Calculated properties

Pd3La2MgAs4 (C222, No. 21), copper substituting for palladium (4-fold site), 1 in 9 by r²SCAN => length of lattice vector a 6.224 Å, b lattice parameter 6.239 Å, lattice parameter c 10.47 Å, average distance from the dopant site to its 4 nearest neighbors 2.573 Å, volumetric strain based on volume per atom -0.018 %
Sn2InPdBa, thin film exposing the (100) face, about 10 Å thick (on the ordered crystal's own axes) by HSE12s+SOC => electron work function 3.65 eV